Calculated properties

formula, space group, system, functional, remark, result
a shorted capacitor of polar (Pca21) Hf0.5Zr0.5O2 (111) between Ru(0001) electrodes, -, "6 cation planes thick, ordered alloy, hcp Ru strained to fit the film, abrupt single-domain model, polarization counted from cubic fluorite, with Sc in place of all the outermost cations and 1/2 O removed for each outermost cation at its top interface, polarized away from the top interface", r2SCAN+rVV10, not checked against measurements, internal electric field along the film normal (positive along the polarization) -1.3 MV/cm
SiHCl3 adsorbed on Si-terminated MnP-type RhSi(011) (axes b < a < c) precovered with 3.8 PF3 per nm², -, surface cell area 1.58 nm², r2SCAN+rVV10//rev-vdW-DF2, the same calculation in rev-vdW-DF2 missed its lab check on clean surfaces, adsorption energy E_ads (negative = bound) -0.47 eV
the reaction MoH2Cp2* → MoH2(Cp)* + (Cp)* on Mo(110) precovered with 1.1 (Cp) per nm², -, 1.75 nm² cell, RPBE//rev-vdW-DF2, -, transition-state energy referenced to the vapor-phase reactant -1.71 eV
"fluorinated anatase TiO2(001), with 4.7 terminal F per nm², after replacing 0.8 O per nm² by 2 F each", -, "reaction O(surface) + F2(g) → 2 F(surface) + 1/2 O2(g), 1.28 nm² cell", RPBE//r2SCAN+rVV10, "not checked against measurements; a rebuilt layer, which a real surface needn't reach", "integral reaction energy at this coverage, averaged from zero coverage -3.88 eV"
SiO2 on 4H-SiC(1-100), -, "interstitial C (charge -1; spin moment 1 μB; 1.2 Å into the amorphous SiO2 from the interface; nearest its centre are C at 0.0 Å, O at 1.3 Å and O at 1.3 Å) in a stack", PBEsol on HSE06 geometries, atoms' shifts narrowly missed their lab check; one small model of the interface, "initial-state ΔBE(O 1s) due to the defect (single atom, lower ΔBE of 2 site types 1.3 Å from defect center) -0.48 eV; initial-state ΔBE(O 1s) due to the defect (single atom, higher ΔBE of 2 site types 1.3 Å from defect center) 0.16 eV; change in initial-state Si 2p binding energy caused by the defect at one atom 1.8 Å from its centre -0.79 eV; change in initial-state Si 2p binding energy caused by the defect at one atom 2.6 Å from its centre -0.60 eV; change in initial-state O 1s binding energy caused by the defect at one atom 2.7 Å from its centre -0.22 eV; change in initial-state O 1s binding energy caused by the defect at one atom 2.8 Å from its centre -0.51 eV"
Ru(0001)-(1×1)-H with H in all fcc hollows, -, "C atom (in a molecule with no bond to the surface; bonded to 2 H, C and Ga; one of 3 alike) of intact adsorbed GaEt3, θ = 0.99 nm⁻²", r2SCAN ΔSCF on r2SCAN+rVV10 geometries, not checked against measurements, "core-level C 1s binding-energy shift (relative to C bonded to 2 H, C and Ga in gaseous GaEt3, after adding the adsorbate-free surface's work function) -1.40 eV; initial-state part of the C 1s shift (relative to C bonded to 2 H, C and Ga in gaseous GaEt3, after adding the adsorbate-free surface's work function) 0.06 eV; final-state (screening) part of the C 1s shift (relative to C bonded to 2 H, C and Ga in gaseous GaEt3, after adding the adsorbate-free surface's work function) -1.46 eV"
metal-ferroelectric-metal stack of (111)-oriented Pca2_1 Hf0.5Zr0.5O2 and Ir(111) electrodes at zero bias, -, "6 cation planes thick, ordered alloy, fcc Ir strained to fit the film, abrupt single-domain model, polarization counted from cubic fluorite, with 1/2 N added for each outermost cation at its top interface", TASK on r2SCAN+rVV10 geometries, not checked against measurements, "up-minus-down polarization difference in n-type SBH, averaged over both electrodes -0.39 eV"
sinoite (disilicon dinitride oxide), -, "Mn_Si, charge -2, spin 5/2, about C1 symmetry, nucleus: Si with 1 O at 1.64 Å and 3 N at 1.65 to 1.75 Å, 3.07 Å from the atom with the most spin", HSE06, the isotropic part lacks core polarization, ²⁹Si isotropic hf coupling (A_xx + A_yy + A_zz)/3 -3.14 MHz; axial spin-dipolar term b of the ²⁹Si A-tensor (A∥ = a_iso + 2b) -0.51 MHz
the reaction CH2CN* → CHCN* + H* on Al-terminated NiAl(100), -, -, r2SCAN+rVV10//rev-vdW-DF2, the same calculation in rev-vdW-DF2 missed its lab check, forward activation barrier from the adsorbed reactant 1.71 eV
HBr attack on a Ga(OH)2(H2O)-SbH2 cluster representing GaSb with Ga–Sb bond rupture in aqueous medium, -, "3 additional explicit water molecules, 1 M preassociated etchant, incoming ligand binds to the metal first", ωB97M-V/SMD//B3LYP-D4, this method missed its lab check; includes the metal's uptake of water; the metal may hold too few waters, "reactant complex (RC) electronic energy relative to infinitely separated reactants -97.3 kJ mol⁻¹; electronic energy of the first saddle point (Ga–Br bond formation) measured from the separated reactants -79.0 kJ mol⁻¹; electronic energy of the first intermediate (bond intact, new non-water ligand on the metal) relative to the separated reactants -109.8 kJ mol⁻¹; relative electronic energy of TS2 (H transfer, separated reactants as zero) 4.6 kJ mol⁻¹; E_el(INT2) − E_el(separated reactants) with the bond intact and a new non-H2O ligand on the metal -36.1 kJ mol⁻¹; electronic energy of the third transition state (Ga–Sb bond breaking) with respect to the separated reactants -28.3 kJ mol⁻¹"
initially clean NbN(100) with 5.2 nm⁻² N exchanged for O, -, "removal of one surface atom as NO(g), 0.78 nm² surface cell", RPBE//r2SCAN+rVV10, not checked against measurements; an upper bound; the slab may be too thin, "energy cost of removal at the easiest site found, with any ligands abstracted from the surface 7.31 eV"
reaction Ti(N(CH3)2)3(Cp)* → Ti(N(CH3)2)3* + (Cp)* on Si-terminated C54-TiSi2(111) precovered with 2.8 (Cp) per nm², -, surface cell area 1.82 nm², RPBE//rev-vdW-DF2, "the reactant is unbound in this method, so this means little", forward activation barrier from the adsorbed reactant 4.07 eV
amorphous In-Zn mixed oxide with a molar In-to-Zn ratio of 1:1, -, "O atom (bonded to 3 In and 1 Zn; 3.08 Å from the defect) at interstitial H (charge -1; as a hydroxyl; nearest metals Zn at 2.3 Å, In at 2.5 Å, Zn at 2.5 Å, Zn at 2.7 Å and In at 3.0 Å)", r2SCAN, "not checked against measurements; a learned potential made the glass; it may ionize in a larger cell; metals trap two of the electrons, and in HSE06 such forms are almost never as stable as charge +1; includes a lasting rearrangement of the glass; without the cell's charged background, about 0.2 eV higher per unit of positive charge; with the core hole its sign may differ", "initial-state oxygen 1s core-electron binding energy minus its mean value in the film without defects 0.21 eV; O 1s binding energy shift in the initial-state approximation, relative to the same atom without the defect 0.19 eV"
Dy2O3, Ia-3, Br on O's site, r2SCAN, -, number of unpaired spins in charge state +1 0.0; number of unpaired spins in charge state 0 1
the gas-phase protolysis Ni(CH2CHCH2)Cp + H2O2 → Ni(OOH)Cp + CH3CHCH2, -, -, ωB97X-D3(BJ), -, "ΔS_act at 298 K and 1 bar (triplet PES, separated reactants as reference) -133.3 J/(mol K); ZPE term in the triplet-channel enthalpy barrier referenced to infinitely separated reactants -11.7 kJ mol⁻¹"
gaseous SiHBr2, -, name: dibromosilyl radical, binary-encounter-Bethe (BEB) theory on G0W0 levels//ωB97X-D3(BJ), not checked against measurements, total electron-impact ionization cross section at 10 eV 0.134 Å²; total electron-impact ionization cross section at 12 eV 0.688 Å²; total electron-impact ionization cross section at 15 eV 2.76 Å²; total electron-impact ionization cross section at 20 eV 5.99 Å²; total electron-impact ionization cross section at 30 eV 9.84 Å²; total electron-impact ionization cross section at 50 eV 12.2 Å²
polar Pca2₁ Hf0.5Zr0.5O2 with cation-site fractions of 9.38% Y and 9.38% V, -, "zero stress, single Hf13Zr13Y3V3O64 SQS, single domain, axis 1 ∥ long axis, axis 3 ∥ P (fluorite reference)", r2SCAN+rVV10, not checked against measurements; the polar phase is strongly distorted, elastic stiffness C11 243 GPa; elastic stiffness C22 338 GPa; elastic stiffness C33 364 GPa; elastic stiffness C23 128 GPa; elastic stiffness C13 79 GPa; elastic stiffness C12 91 GPa
non-polar orthorhombic (Pbcn) Hf0.5Zr0.5O2, -, "clamped to the polar phase's (011) plane at +2% biaxial strain, in its own lowest orientation, one quasi-random Hf16Zr16O64 cell", r2SCAN+rVV10, -, effective coordination number of Hf 5.9; average bond length l_av of Hf 2.079 Å; effective coordination number of Zr 5.8; average bond length l_av of Zr 2.094 Å; effective coordination number of O 2.9; average bond length l_av of O 2.087 Å
atomic H adsorbate on the Al-terminated Al3Ti (110) facet, -, "10.0 H/nm² adlayer (7 per cell), weakest-bound atom in its most stable position, in the presence of the other adatoms", rev-vdW-DF2, -, maximum displacement of a substrate atom due to all H atoms in the supercell 0.29 Å; energy needed to deform the host lattice to accommodate all H atoms in the cell 0.59 eV
aqueous cleavage of the Si-O bond of Si(OH)2-O in the ring Si(OH)2O(SiH2O)3 (a cluster model of SiO2) by OH⁻ with N(CH3)4⁺, -, "3 extra explicit H2O, [preassociated etchant] = 1 M, associative mechanism", ωB97M-V/SMD//B3LYP-D4, this method missed its lab check, reactant complex (RC) electronic energy relative to infinitely separated reactants -103.7 kJ mol⁻¹; electronic energy of TS1 (Si–O bond formation and H transfer) relative to the separated reactants -46.1 kJ mol⁻¹; ΔE_elec of the intermediate (adduct) vs. separated reactants -91.7 kJ mol⁻¹; electronic energy change from the isolated reactants to transition state 2 (Si-O bond dissociation) -65.1 kJ mol⁻¹; product complex (PC) electronic energy relative to infinitely separated reactants -97.6 kJ mol⁻¹
transition state of the gas-phase protolysis Cu(hfac)(vtms) + HI → Cu(vtms)I + Hhfac, -, "singlet path; Hhfac: hexafluoroacetylacetone (enol), hfac: hexafluoroacetylacetonate, vtms: vinyltrimethylsilane, SiC5H12", ωB97X-D3(BJ), -, r_Cu–O (breaking bond) 2.00 Å; Mayer bond order (MBO) of the Cu–O bond being broken 0.48; r_H–I (breaking bond) 1.72 Å; Mayer bond order (MBO) of the H–I bond being broken 0.73; incipient Cu–I bond distance 2.67 Å; Mayer bond order of the incipient Cu···I bond 0.45
zinc-blende gallium arsenide, F-43m, "Cr_i, q = +1, S = 5/2, without phonon–carrier scattering, n_def = 1×10²⁰ cm⁻³", r2SCAN + T-matrix and Boltzmann transport, this method missed its lab check on dopants that give free carriers; the defect's scattering is probably a little low; leaves out scattering by the defect's spin or reorientation, lattice thermal conductivity κ_L at 300 K with the defect modeled as a massless force-constant perturbation 29.9 W/(m K)
titanium monosilicide, Pnma, "self-supporting film (orientation (001), thickness 1.75 nm), 28-atomic-layer slab, Si/Ti termination on both sides, each cut 1.13 Å above the adjacent Si/Ti layer", PBEsol on rescaled r2SCAN geometries, not checked against measurements, excess energy with respect to bulk at 0 K 0.226 eV atom⁻¹; excess energy per unit nominal surface area at 0 K 2.17 J/m^2
Si2CN4, Aea2, Cd on C's site, G0W0@r2SCAN + r2SCAN relaxation energies, the host's gap may be too narrow; a doubtful quasiparticle; not converged with the cell's size; not checked against measurements, (0/-2) level relative to the valence band maximum 4.18 eV
the first transition state in the aqueous cleavage of the Ge-O bond of Ge(OH)3-OGe(OH)3 (a cluster model of GeO2) by water, -, "6 further explicit waters, in pure water, associative path; at this point: Ge-O forms", ωB97M-V/SMD//B3LYP-D4, -, Wiberg bond order between the central Ge and the leaving O 0.70; net atomic charge of the germanium centre from intrinsic atomic orbitals 1.74 e; IAO atomic charge on the departing O atom -0.92 e; forming-bond Ge–O Wiberg index 0.20
amorphous phase of In-Ga-Zn-O with 3:2:1 cation stoichiometry, -, "O atom (of a hydroxyl; neighbours Ga at 2.04 Å (which has 5 O), In at 2.22 Å (6 O), In at 2.41 Å (6 O); H at 0.972 Å; 0.97 Å from the defect) at interstitial H (charge +1; as a hydroxyl; nearest metals Ga at 2.5 Å, In at 2.6 Å, In at 2.8 Å, In at 3.1 Å and In at 3.3 Å)", r2SCAN ΔSCF, "a learned potential made the glass; without the cell's charged background, about 0.2 eV higher per unit of positive charge", XPS chemical shift ΔE_b of the O 1s level relative to its mean in the defect-free film 1.80 eV
amorphous Ga-Zn mixed oxide with a molar Ga-to-Zn ratio of 2:1, -, "O atom (bonded to 2 Ga and 1 Zn; 3.92 Å from the defect) at interstitial H (charge -1; as a hydroxyl; nearest metals Ga at 2.4 Å, Ga at 2.4 Å, Ga at 2.7 Å, Zn at 2.8 Å and Ga at 3.1 Å)", HSE06 on r2SCAN geometries, such values missed their lab check; a learned potential made the glass; metals trap two of the electrons; includes a lasting rearrangement of the glass, NQCC C_Q for ¹⁷O 5.42 MHz
amorphous Si40O40N18C10H14 cell representing SiOCN with 11 at.% H, -, "reaction Si-C + CH3OH → Si-OCH3 + H-C of one molecule with one Si-C bond, at one 1.98 Å bond picked for a low transition state and for a low product, with the attacked Si bonded to 2 O, 1 N and 1 C, and the leaving C to 2 H and 2 Si at angles of 97°, 109° and 140° to the bond, with the molecule beside it, before it reacts", r2SCAN+rVV10, the glass is a bond-switching model, Si···C separation of the attacked centre and the leaving atom 2.10 Å; r(Si_attacked–O_molecule) 1.90 Å; distance between the O of the molecule and the transferred H 0.99 Å; distance between the leaving C and the transferred H 2.41 Å
Ga/Gd co-substituted wurtzite AlN with cation-site fractions of 8.33% Ga and 8.33% Gd, -, "zero pressure, single Al40Ga4Gd4N48 SQS realization, lowest switching path found with all atoms free to move independently, 48 f.u.", PBEsol, not checked against measurements, polarisation switching barrier 76.7 meV per formula unit
the aqueous oxidation of the Ge-Ge bond of GeH3-GeH3 (a cluster model of germanium) by H2O2 with HCl, -, "3 further explicit waters, etchant at 1 mol/L, its parts already together, one-step oxidation", ωB97M-V/C-PCM//B3LYP-D4, this method missed its lab check, "reactant-complex free energy at 25 °C, referenced to the free reactants 52.4 kJ mol⁻¹; Gibbs free energy of the product complex relative to the separated reactants at 25 °C -331.0 kJ mol⁻¹"
cobalt disilicide, Fm-3m, "single additional Pt atom, occupying a Co site after displacing its Co atom", LAK + defect scattering theory, "not checked against measurements; less reliable, as a host atom has left its site; probably only metastable against splitting into two defects", "residual resistivity increase per at.% of defects, dilute limit 8.73 μΩ cm per at.%"
wurtzite aluminum nitride, -, "Ag_Al, charge +1, spin 3/2, about C3v symmetry, nucleus: N with 4 Al at 1.87 to 1.90 Å, 4.8 Å from the atom with the most spin, mean of 6 alike", r2SCAN on HSE06 geometries, in a test radical the isotropic part was over 25% off the all-electron value, isotropic part of the nitrogen-14 hyperfine tensor 1.08 MHz; dipolar hyperfine coupling T of ¹⁴N (A∥ = A_iso + 2T) 0.74 MHz